Relaxed structures from a DFT study of an adatom of O on the Se face on free-standing monolayer MoSSe (Janus 2H)

They can include metastable forms and reference structures, such as a clean host or a free molecule. Learned potentials proposed many of the starting structures, and made any amorphous part.

A slab (Mo36OS36Se36, charge -1, net moment 1 μB), relaxed in HSE06:
109
Lattice="19.289 0 0 -9.6445 16.7047 0 0 0 19" pbc="T T F"
O 8.03 15.77 7.149
Se 0.003 1.863 8.641
Se 3.215 1.857 8.642
Se 6.429 1.858 8.637
Se 9.644 1.858 8.637
Se 12.857 1.857 8.642
Se 16.069 1.863 8.641
Se -1.608 4.639 8.639
Se 1.608 4.643 8.636
Se 4.822 4.641 8.636
Se 8.036 4.641 8.636
Se 11.251 4.641 8.636
Se 14.464 4.643 8.637
Se -3.216 7.426 8.633
Se -0.001 7.426 8.633
Se 3.215 7.426 8.634
Se 6.43 7.426 8.635
Se 9.643 7.426 8.635
Se 12.858 7.426 8.634
Se -4.823 10.211 8.632
Se -1.608 10.211 8.632
Se 1.607 10.21 8.632
Se 4.82 10.208 8.635
Se 8.036 10.21 8.642
Se 11.252 10.208 8.635
Se -6.434 12.996 8.64
Se -3.216 12.994 8.633
Se -0.001 12.994 8.633
Se 3.217 12.996 8.64
Se 6.427 12.988 8.64
Se 9.645 12.988 8.64
Se -8.03 15.779 8.64
Se -4.82 15.778 8.636
Se -1.608 15.779 8.634
Se 1.604 15.778 8.636
Se 4.814 15.779 8.64
Se 8.034 15.777 8.79
Mo 0.049 0.027 10.341
Mo 6.431 0.001 10.317
Mo 9.641 0.001 10.317
Mo 16.022 0.028 10.342
Mo -1.609 2.787 10.324
Mo 1.606 2.792 10.322
Mo 4.823 2.787 10.319
Mo 8.036 2.786 10.315
Mo 11.249 2.788 10.319
Mo 14.466 2.792 10.323
Mo -3.216 5.574 10.316
Mo 0 5.573 10.316
Mo 3.216 5.572 10.314
Mo 6.429 5.57 10.316
Mo 9.644 5.57 10.316
Mo 12.857 5.572 10.314
Mo -4.823 8.356 10.313
Mo -1.608 8.355 10.311
Mo 1.606 8.355 10.313
Mo 4.821 8.353 10.316
Mo 8.036 8.352 10.316
Mo 11.251 8.353 10.316
Mo -6.428 11.135 10.314
Mo -3.216 11.138 10.313
Mo -0.001 11.138 10.313
Mo 3.212 11.135 10.314
Mo 6.421 11.135 10.322
Mo 9.652 11.135 10.322
Mo -8.04 13.922 10.326
Mo -4.819 13.922 10.316
Mo -1.608 13.921 10.312
Mo 1.603 13.922 10.316
Mo 4.823 13.922 10.326
Mo 8.036 13.864 10.341
Mo -6.423 16.7 10.32
Mo 3.206 16.7 10.32
S 0.004 1.882 11.849
S 3.217 1.857 11.83
S 6.432 1.858 11.83
S 9.641 1.858 11.83
S 12.855 1.857 11.83
S 16.068 1.882 11.849
S -1.608 4.647 11.829
S 4.821 4.644 11.83
S 8.036 4.641 11.829
S 11.251 4.644 11.83
S 1.61 4.65 11.83
S 14.463 4.651 11.83
S -3.214 7.43 11.826
S -0.002 7.43 11.826
S 3.213 7.426 11.827
S 6.429 7.425 11.829
S 9.643 7.425 11.829
S 12.86 7.426 11.827
S -4.822 10.21 11.827
S -1.608 10.209 11.825
S 1.605 10.21 11.827
S 4.814 10.205 11.831
S 8.036 10.205 11.83
S 11.258 10.205 11.831
S -6.426 12.99 11.829
S -3.212 12.993 11.827
S -0.004 12.993 11.827
S 3.209 12.989 11.829
S -4.816 15.776 11.832
S -1.608 15.774 11.828
S 1.599 15.776 11.832
S 8.036 15.776 11.809
S 6.413 12.976 11.851
S 9.66 12.976 11.851
S -8.012 15.772 11.85
S 4.795 15.772 11.85
